DFT results

orthorhombic RhGe(0 0 1) surface, 9.7-Å-thick slab by PBEsol → density of states within about 0.2 eV of the Fermi level 0.524 states/eV per atom
Al2CS(11-20) surface (#160), 5.2-Å-thick slab by r²SCAN → ionization potential 4.53 eV
tetragonal WSi2(0 0 1) surface (#139), 15.6-Å-thick slab by PW91 → work function 4.52 eV [experimental value: WSi2 (I4/mmm): work function = 4.62 eV]
rock-salt ZnO (Fm-3m) by PBE0@PBE → calculated band gap 3.16 eV [experimental value: ZnO (wurtzite, P63mc): band gap = 3.4 eV (300 K)]
HfTiO4(1 0 0) surface (#4), 9.9-Å-thick slab by HSE06 → ionization potential 8.31 eV
GeSi4 (#5) by AM05 → calculated band gap 0.48 eV [experimental value: Si0.8Ge0.2 (alloy, amorphous): optical gap = 1.62 eV (film, hydrogenated (a-Si1-xGex:H), glow discharge)]
In2GaP2As (P3m1), Se substituting for As, 1 in 4 by PW91 (remark: doubtful: it includes the strain energy of another functional's geometry) → substitution energy 0.06 eV
NaAg2 (#227), neutral vacancy on the Ag sublattice (VAg), simulation box of 24 atoms by r²SCAN → mean outward shift of the defect site's first shell of neighbours -0.009 Å, largest shift of a host atom 0.022 Å
baddeleyite-type NbNO(0 1 0) surface (#14), 10.0-Å-thick slab by HSE06@PBE → ionization potential 3.81 eV
FeSe (#129), two-dimensional (2D) nanosheet, 1 ML by rev-vdW-DF2 (remark: doubtful) → cleavage energy 0.38 J/m²
Ga4As3Sb (#8) by SevenNet-l3i5 (machine-learned potential) → volume 25.2 Å³ per atom
Li4GeO4 (#63), Al dopant on a Ge site (AlGe), on 1 of 4 sublattice sites by PBEsol → net spin moment of the cell 1 μB, largest spin moment on one atom 0.190 μB
GeSi3C(0 1 0) surface (#8), 5.3-Å-thick slab by PBE (remark: doubtful: it includes the strain energy of another functional's geometry) → surface energy 1.31 J/m²
BiSeCl (#62), neutral vacancy on the Se sublattice (VSe), relative to the pure elements, supercell of 24 atoms by r²SCAN (remark: doubtful: it includes the strain energy of another functional's geometry) → formation energy 1.55 eV
SnGe2SeTe2(11-20) surface (#156), 8.5-Å-thick slab by PBEsol → ionization potential 4.82 eV
NiAs-type CrSe(10-10) surface, 13.1-Å-thick slab by PBE (remark: not the ground state) → density of states within about 0.2 eV of the Fermi level 0.461 states/eV per atom, spin polarisation near the Fermi level 50.05 %, largest spin moment on one atom 3.691 μB